Calculations on the point defect Co_Ni (site 4 of 4) in Ni4MoTiSi9 (Cm) (1 in 12) with r²SCAN+rVV10 yield a density of states within about 0.4 eV of the Fermi level of 0.352 states/eV per atom. With PBEsol, we obtain for the point defect Y_Zr (site 3 of 3) in RuZr5 (P4/mmm) (1 in 20) a density of states within about 0.4 eV of the Fermi level of 1.119 states/eV per atom. With vdW-DF-C09, we obtain for Pt4Pd4Si (Cm) a density of states within about 0.4 eV of the Fermi level of 0.970 states/eV per atom. With PBEsol, we obtain for palladium phosphide sulfide (PdPS) (P213) a density of states within about 0.4 eV of the Fermi level of 0.457 states/eV per atom, a shear modulus (Hill average) of 45.75 GPa, a Young's modulus (Hill average) of 122.8 GPa, an elastic constant C11 of 205.5 GPa, an elastic constant C12 of 92.45 GPa and an elastic constant C44 of 39.71 GPa. Calculations on the point defect Ni_Nb in 1T-niobium disulphide (1 in 9) with GFN1-xTB (tight binding) (remark: doubtful: it relaxed to a cell whose proportions differ from the given one's by over 8%) yield a density of states within about 0.4 eV of the Fermi level of 0.899 states/eV per atom. With revTPSS, we obtain for the point defect Mg_Ti (site 3 of 3) in Ir3Ti5 (P4/mmm) (1 in 20) a density of states within about 0.4 eV of the Fermi level of 0.782 states/eV per atom. Calculations on the point defect Ag_Ir (6-fold site) in Ir7Sc4Ge6 (Im-3m) (7.14% Ag) with OFR2 yield a density of states within about 0.4 eV of the Fermi level of 0.398 states/eV per atom. With AM05, we obtain for TlLu3C (Pm-3m) a density of states within about 0.4 eV of the Fermi level of 0.259 states/eV per atom. Calculations on a neutral Ge-on-Mn antisite in orthorhombic MnNiGe (Pnma) (24-atom cell) with r²SCAN+rVV10 yield a density of states within about 0.4 eV of the Fermi level of 0.446 states/eV per atom, a spin polarisation near the Fermi level of -14.79 %, a net spin moment of the cell of 23.94 μB and a largest spin moment on one atom of 3.680 μB. With r²SCAN+D3(BJ)-ATM, we obtain for a neutral Zn vacancy (site 4 of 4) in Rh2PdZn9 (P4/mmm) (48-atom cell) a density of states within about 0.4 eV of the Fermi level of 0.379 states/eV per atom. With HSE06, we obtain for the point defect Ag_In in InCa5 (P4/mmm) (1 in 4) a density of states within about 0.4 eV of the Fermi level of 0.742 states/eV per atom. Calculations on IrFe3 (R-3m) with PBEsol yield a density of states within about 0.4 eV of the Fermi level of 0.871 states/eV per atom, a spin polarisation near the Fermi level of -2.19 % and a largest spin moment on one atom of 2.660 μB. Calculations on the neutral point defect V_W (site 2 of 2) in SnW2NbS8 (P3m1) (36-atom cell) with r²SCAN+rVV10 yield a density of states within about 0.4 eV of the Fermi level of 0.249 states/eV per atom. Calculations on the neutral point defect Sn_Te (site 4 of 4) in SnZr3Te8 (P63mc) (24-atom cell) with r²SCAN yield a density of states within about 0.4 eV of the Fermi level of 0.366 states/eV per atom. Calculations on Ni2MgSi2 (I4/mmm) with PBEsol yield a density of states within about 0.4 eV of the Fermi level of 0.478 states/eV per atom. With HSE06, we obtain for the neutral point defect N_i in hP16-tungsten triboride (P63/mmc) (48-atom cell) a density of states within about 0.4 eV of the Fermi level of 0.124 states/eV per atom. With MS-PBEl, we obtain for Ta substituting for Nb (site 1 of 2) in Hf4Nb2TiC7 (Imm2) (1 in 4) a density of states within about 0.4 eV of the Fermi level of 0.235 states/eV per atom. With r²SCAN+SOC, we obtain for Sc5Si3 (P63/mcm) a density of states within about 0.4 eV of the Fermi level of 0.604 states/eV per atom. With LDA, we obtain for a neutral Ba vacancy (site 2 of 3) in Ba6In2O (P21/c) (36-atom cell) a density of states within about 0.4 eV of the Fermi level of 0.949 states/eV per atom. Calculations on CuNi2Mo (P4/mmm) with HISS yield a density of states within about 0.4 eV of the Fermi level of 0.416 states/eV per atom. With r²SCAN, we obtain for the neutral point defect V_Na (site 2 of 3) in HgNa3F6 (R3) (30-atom cell) (remark: doubtful: the average over energy may be far from the value at the Fermi level itself, and can even change the other way) a density of states within about 0.4 eV of the Fermi level of 0.572 states/eV per atom. With HSE12, we obtain for the neutral point defect Sc_Zn (site 1 of 3) in Zn3IrSc4 (P4/mmm) (32-atom cell) a density of states within about 0.4 eV of the Fermi level of 0.458 states/eV per atom. Calculations on Pd2Ta3 (I4/mmm) with PBEsol (remark: doubtful: it relaxed to a cell whose proportions differ from the given one's by over 8%) yield a density of states within about 0.4 eV of the Fermi level of 0.724 states/eV per atom. Calculations on the point defect Ag_Cu (site 2 of 3) in AlCuTi (Amm2) (1 in 12) with PBEsol yield a density of states within about 0.4 eV of the Fermi level of 0.835 states/eV per atom, a spin polarisation near the Fermi level of -3.41 %, a net spin moment of the cell of 11.18 μB and a largest spin moment on one atom of 0.902 μB. When PtFe3 (Cu3Au type, Pm-3m) is measured, the ordered moment is 2.7 μB (for Fe, 4.2 K, atomically ordered). Calculations on PtFe3 (R-3m) with r²SCAN yield a density of states within about 0.4 eV of the Fermi level of 0.579 states/eV per atom, a spin polarisation near the Fermi level of -50.56 % and a largest spin moment on one atom of 3.025 μB. Calculations on a neutral B interstitial in Zr5NbC6 (C2/m) (36-atom cell) with PBEsol yield a density of states within about 0.4 eV of the Fermi level of 0.231 states/eV per atom. With r²SCAN, we obtain for the point defect Lu_Sn in SnTi2 (P63/mmc) (1 in 12) a density of states within about 0.4 eV of the Fermi level of 0.846 states/eV per atom. With MS0, we obtain for PtSc6S2 (P-62m) a density of states within about 0.4 eV of the Fermi level of 0.961 states/eV per atom. Calculations on AuHf4C2S (P-6m2) with AM05 yield a density of states within about 0.4 eV of the Fermi level of 0.428 states/eV per atom. With rVV10, we obtain for a neutral Se vacancy (site 1 of 4) in NbWMo2Se8 (Imm2) (24-atom cell) (remark: doubtful: the average over energy may be far from the value at the Fermi level itself, and can even change the other way) a density of states within about 0.4 eV of the Fermi level of 0.181 states/eV per atom. With r²SCAN+rVV10, we obtain for the point defect Ru_Fe (site 2 of 2) in Fe4Mn3 (R3) (1 in 20) a density of states within about 0.4 eV of the Fermi level of 0.774 states/eV per atom, a spin polarisation near the Fermi level of -51.95 %, a net spin moment of the cell of 108 μB and a largest spin moment on one atom of 3.718 μB. With LDA, we obtain for the point defect Sb_Ge in Ti5Ge3 (P-31m) (1 in 18) a density of states within about 0.4 eV of the Fermi level of 0.798 states/eV per atom.